Relaxed structures from a DFT study of C on B's site next to a vacancy of B in BN (F-43m)

They can include metastable forms, forms that only their symmetry keeps from distorting, and reference structures, such as a clean host or a free molecule. Many lattices were held, and may come from another functional. Learned potentials proposed many of the starting structures, and made any amorphous part.

A supercell with the defect (46 B, 1 C and 48 N atoms, net moment 2 μB), relaxed in r2SCAN:
95
Lattice="7.2196 -3.6098 3.6098 7.2196 -1.8049 -5.4147 0 9.0245 -1.8049" pbc="T T T"
N 6.321 6.313 -6.317
B 7.214 1.803 -5.416
B 9.022 3.603 -5.407
B 7.227 5.41 -5.413
B 5.415 7.221 -5.409
N 8.119 -0.909 -4.525
N 6.316 0.895 -4.52
N 9.929 0.901 -4.511
N 8.117 2.702 -4.508
N 6.319 4.506 -4.521
N 9.911 4.506 -4.49
N 4.516 6.32 -4.514
B 9.039 -1.818 -3.62
B 7.217 -0.004 -3.612
B 10.831 -0.005 -3.614
B 5.408 1.81 -3.615
B 9.021 1.803 -3.609
B 12.646 1.795 -3.6
B 3.609 3.617 -3.608
B 7.213 3.613 -3.608
B 10.816 3.62 -3.599
B 5.418 5.434 -3.6
B 9.016 5.415 -3.606
B 3.634 7.225 -3.593
N 6.393 6.266 -2.794
N 8.137 -2.71 -2.723
N 11.734 -2.711 -2.706
N 6.32 -0.9 -2.716
N 9.929 -0.903 -2.714
N 13.539 -0.897 -2.703
N 4.51 0.917 -2.723
N 8.122 0.903 -2.709
N 11.733 0.904 -2.711
N 6.316 2.715 -2.701
N 9.929 2.705 -2.708
N 4.516 4.515 -2.702
N 8.109 4.512 -2.697
N 11.728 4.513 -2.707
N 2.732 6.32 -2.689
B 12.612 -3.606 -1.805
B 7.213 -1.801 -1.806
B 10.826 -1.805 -1.809
B 5.414 -0.005 -1.804
B 9.023 0.001 -1.807
B 12.635 0.003 -1.806
B 3.604 1.804 -1.812
B 7.217 1.807 -1.802
B 10.831 1.809 -1.801
B 1.799 3.606 -1.805
B 5.393 3.613 -1.808
B 9.02 3.615 -1.799
B 3.642 5.417 -1.769
B 7.194 5.456 -1.808
B 1.825 7.213 -1.8
N 4.461 -0.822 -0.989
N 9.922 -2.704 -0.905
N 8.124 -0.898 -0.908
N 11.731 -0.897 -0.907
N 2.7 0.907 -0.908
N 6.32 0.907 -0.906
N 9.929 0.908 -0.902
N 0.892 2.696 -0.902
N 4.509 2.705 -0.903
N 8.118 2.719 -0.897
N 2.694 4.492 -0.897
N 6.275 4.547 -0.872
N 9.918 4.516 -0.911
N 0.91 6.314 -0.901
N 4.493 6.211 -0.787
B 10.822 -3.603 0
B 9.02 -1.798 -0.007
B 3.637 -0.022 -0.007
B 7.216 0 -0.013
B 1.802 1.796 -0.004
B 5.415 1.798 -0.002
B 9.038 1.814 0.011
B 3.598 3.599 -0.01
B 7.217 3.613 0.018
C 5.364 5.43 -0.012
B 3.638 7.184 0.003
N 8.114 -2.703 0.897
N 2.732 -0.922 0.898
N 9.924 -0.9 0.9
N 4.517 0.9 0.899
N 8.135 0.913 0.905
N 6.32 2.706 0.905
N 4.536 4.51 0.904
N 8.124 4.51 0.904
N 6.4 -0.815 0.968
B 9.022 -3.607 1.8
B 7.201 -1.811 1.771
B 5.411 -0.007 1.794
B 7.226 1.803 1.809
B 7.218 5.394 1.804
N 6.275 -2.739 2.676

A supercell with the defect (46 B, 1 C and 48 N atoms, net moment 2 μB), relaxed in HSE06:
95
Lattice="7.2196 -3.6098 3.6098 7.2196 -1.8049 -5.4147 0 9.0245 -1.8049" pbc="T T T"
N 6.32 6.313 -6.317
B 7.213 1.803 -5.416
B 9.021 3.603 -5.407
B 7.226 5.41 -5.413
B 5.415 7.221 -5.41
N 8.119 -0.909 -4.525
N 6.316 0.895 -4.521
N 9.929 0.902 -4.511
N 8.116 2.702 -4.508
N 6.318 4.507 -4.52
N 9.91 4.506 -4.489
N 4.516 6.319 -4.513
B 9.039 -1.818 -3.62
B 7.218 -0.003 -3.613
B 10.831 -0.004 -3.614
B 5.408 1.811 -3.615
B 9.021 1.804 -3.609
B 12.646 1.795 -3.6
B 3.609 3.617 -3.608
B 7.212 3.612 -3.608
B 10.817 3.62 -3.6
B 5.415 5.43 -3.603
B 9.015 5.415 -3.605
B 3.632 7.224 -3.595
N 6.394 6.266 -2.794
N 8.136 -2.709 -2.722
N 11.734 -2.712 -2.707
N 6.321 -0.899 -2.716
N 9.929 -0.903 -2.714
N 13.538 -0.897 -2.704
N 4.511 0.917 -2.723
N 8.122 0.904 -2.71
N 11.733 0.905 -2.711
N 6.315 2.715 -2.7
N 9.929 2.705 -2.708
N 4.515 4.514 -2.702
N 8.108 4.513 -2.695
N 11.728 4.512 -2.707
N 2.732 6.32 -2.689
B 12.612 -3.607 -1.806
B 7.217 -1.798 -1.81
B 10.827 -1.805 -1.81
B 5.416 -0.001 -1.807
B 9.024 0.002 -1.808
B 12.634 0.003 -1.806
B 3.604 1.804 -1.811
B 7.217 1.808 -1.803
B 10.831 1.809 -1.802
B 1.798 3.605 -1.805
B 5.393 3.613 -1.808
B 9.02 3.615 -1.799
B 3.639 5.414 -1.766
B 7.197 5.451 -1.804
B 1.824 7.213 -1.799
N 4.463 -0.821 -0.989
N 9.923 -2.705 -0.904
N 8.125 -0.897 -0.909
N 11.731 -0.897 -0.907
N 2.701 0.906 -0.907
N 6.321 0.908 -0.907
N 9.929 0.909 -0.903
N 0.89 2.694 -0.903
N 4.509 2.705 -0.903
N 8.118 2.719 -0.897
N 2.692 4.49 -0.897
N 6.272 4.548 -0.868
N 9.919 4.515 -0.91
N 0.909 6.314 -0.901
N 4.489 6.203 -0.783
B 10.822 -3.604 0
B 9.02 -1.798 -0.006
B 3.634 -0.02 -0.007
B 7.22 0.005 -0.013
B 1.803 1.797 -0.004
B 5.415 1.799 -0.002
B 9.039 1.815 0.011
B 3.598 3.6 -0.01
B 7.216 3.613 0.018
C 5.364 5.424 -0.007
B 3.636 7.181 0.004
N 8.115 -2.704 0.898
N 2.733 -0.922 0.899
N 9.924 -0.901 0.9
N 4.517 0.901 0.899
N 8.135 0.914 0.904
N 6.32 2.706 0.905
N 4.539 4.512 0.902
N 8.124 4.51 0.904
N 6.402 -0.813 0.965
B 9.023 -3.607 1.801
B 7.203 -1.812 1.774
B 5.41 -0.004 1.796
B 7.226 1.803 1.809
B 7.217 5.395 1.803
N 6.272 -2.743 2.673

A supercell with the defect (46 B, 1 C and 48 N atoms, net moment 2 μB), relaxed in PBEsol:
95
Lattice="7.2196 -3.6098 3.6098 7.2196 -1.8049 -5.4147 0 9.0245 -1.8049" pbc="T T T"
N 6.321 6.313 -6.316
B 7.215 1.804 -5.417
B 9.023 3.605 -5.409
B 7.227 5.411 -5.413
B 5.415 7.221 -5.409
N 8.119 -0.908 -4.525
N 6.317 0.896 -4.521
N 9.931 0.902 -4.511
N 8.119 2.703 -4.509
N 6.32 4.505 -4.522
N 9.914 4.507 -4.492
N 4.516 6.32 -4.515
B 9.038 -1.817 -3.62
B 7.218 -0.004 -3.612
B 10.832 -0.005 -3.613
B 5.41 1.811 -3.615
B 9.022 1.804 -3.609
B 12.647 1.794 -3.599
B 3.609 3.617 -3.609
B 7.214 3.613 -3.609
B 10.819 3.619 -3.6
B 5.421 5.434 -3.6
B 9.015 5.416 -3.604
B 3.633 7.226 -3.596
N 6.389 6.263 -2.794
N 8.138 -2.71 -2.723
N 11.734 -2.71 -2.705
N 6.32 -0.9 -2.716
N 9.929 -0.903 -2.713
N 13.539 -0.896 -2.702
N 4.511 0.916 -2.722
N 8.123 0.903 -2.709
N 11.733 0.904 -2.711
N 6.317 2.715 -2.701
N 9.93 2.705 -2.709
N 4.517 4.515 -2.703
N 8.112 4.511 -2.698
N 2.731 6.32 -2.69
B 12.614 -3.606 -1.805
B 7.211 -1.805 -1.803
B 10.827 -1.804 -1.809
B 5.416 -0.006 -1.803
B 9.022 0 -1.806
B 12.635 0.003 -1.806
B 3.604 1.804 -1.811
B 7.217 1.806 -1.802
B 10.832 1.808 -1.801
B 1.798 3.605 -1.807
B 5.394 3.613 -1.808
B 9.02 3.614 -1.801
B 3.641 5.417 -1.775
B 7.192 5.457 -1.81
B 1.824 7.215 -1.801
N 4.457 -0.821 -0.989
N 11.729 -4.512 -0.902
N 9.923 -2.704 -0.904
N 8.124 -0.899 -0.907
N 11.731 -0.897 -0.906
N 2.7 0.908 -0.908
N 6.32 0.906 -0.905
N 9.929 0.908 -0.903
N 0.895 2.698 -0.901
N 4.51 2.706 -0.903
N 8.118 2.718 -0.897
N 2.697 4.495 -0.897
N 6.275 4.548 -0.87
N 9.918 4.516 -0.912
N 0.911 6.314 -0.902
N 4.494 6.211 -0.785
B 10.822 -3.604 0
B 9.018 -1.798 -0.006
B 3.637 -0.02 -0.008
B 7.21 -0.007 -0.007
B 1.804 1.798 -0.003
B 5.415 1.798 -0.002
B 9.037 1.813 0.01
B 3.601 3.6 -0.01
B 7.217 3.613 0.017
C 5.37 5.428 -0.009
B 3.636 7.19 0.005
N 8.114 -2.702 0.897
N 2.732 -0.92 0.899
N 9.924 -0.901 0.9
N 4.517 0.901 0.899
N 8.135 0.913 0.905
N 6.321 2.705 0.905
N 4.539 4.512 0.903
N 8.125 4.51 0.903
N 6.391 -0.821 0.967
B 9.022 -3.606 1.8
B 7.197 -1.806 1.769
B 5.415 -0.01 1.792
B 7.226 1.802 1.808
B 7.218 5.396 1.803
N 6.276 -2.741 2.676

A supercell with the defect (46 B, 1 C and 48 N atoms, net moment 2 μB), relaxed in RPBE:
95
Lattice="7.2196 -3.6098 3.6098 7.2196 -1.8049 -5.4147 0 9.0245 -1.8049" pbc="T T T"
N 6.321 6.313 -6.316
B 7.215 1.804 -5.417
B 9.023 3.604 -5.409
B 7.227 5.411 -5.413
B 5.415 7.221 -5.409
N 8.119 -0.908 -4.525
N 6.317 0.896 -4.52
N 9.93 0.902 -4.511
N 8.119 2.703 -4.509
N 6.319 4.506 -4.521
N 9.913 4.507 -4.492
N 4.516 6.32 -4.514
B 9.038 -1.817 -3.62
B 7.218 -0.004 -3.612
B 10.832 -0.005 -3.613
B 5.41 1.811 -3.615
B 9.022 1.804 -3.609
B 12.646 1.794 -3.6
B 3.609 3.617 -3.608
B 7.214 3.613 -3.609
B 10.818 3.619 -3.6
B 5.42 5.435 -3.599
B 9.015 5.416 -3.605
B 3.634 7.225 -3.595
N 6.387 6.268 -2.79
N 8.137 -2.71 -2.723
N 11.734 -2.71 -2.706
N 6.32 -0.9 -2.715
N 9.929 -0.903 -2.713
N 13.539 -0.897 -2.703
N 4.511 0.916 -2.722
N 8.122 0.903 -2.709
N 11.733 0.904 -2.711
N 6.316 2.715 -2.701
N 9.93 2.705 -2.708
N 4.516 4.515 -2.703
N 8.111 4.511 -2.698
N 2.731 6.32 -2.69
B 12.614 -3.606 -1.805
B 7.211 -1.804 -1.804
B 10.827 -1.804 -1.809
B 5.416 -0.006 -1.803
B 9.023 0 -1.806
B 12.635 0.003 -1.806
B 3.604 1.804 -1.811
B 7.217 1.806 -1.802
B 10.832 1.808 -1.801
B 1.798 3.605 -1.806
B 5.394 3.613 -1.808
B 9.02 3.614 -1.8
B 3.641 5.418 -1.774
B 7.193 5.456 -1.81
B 1.824 7.214 -1.8
N 4.461 -0.825 -0.985
N 11.729 -4.512 -0.902
N 9.923 -2.705 -0.904
N 8.124 -0.899 -0.907
N 11.731 -0.898 -0.906
N 2.701 0.907 -0.907
N 6.32 0.906 -0.906
N 9.929 0.908 -0.903
N 0.894 2.698 -0.902
N 4.51 2.706 -0.903
N 8.118 2.718 -0.897
N 2.697 4.495 -0.897
N 6.276 4.546 -0.872
N 9.919 4.516 -0.911
N 0.91 6.314 -0.902
N 4.496 6.217 -0.791
B 10.823 -3.604 0
B 9.019 -1.798 -0.006
B 3.636 -0.021 -0.007
B 7.211 -0.006 -0.009
B 1.803 1.798 -0.003
B 5.415 1.798 -0.002
B 9.037 1.813 0.01
B 3.6 3.6 -0.01
B 7.217 3.613 0.017
C 5.368 5.43 -0.011
B 3.637 7.189 0.004
N 8.115 -2.703 0.898
N 2.732 -0.92 0.899
N 9.925 -0.901 0.9
N 4.517 0.901 0.899
N 8.134 0.912 0.905
N 6.321 2.705 0.905
N 4.536 4.511 0.904
N 8.125 4.51 0.903
N 6.39 -0.823 0.963
B 9.022 -3.606 1.8
B 7.198 -1.807 1.769
B 5.414 -0.01 1.792
B 7.226 1.802 1.808
B 7.218 5.396 1.803
N 6.277 -2.739 2.677
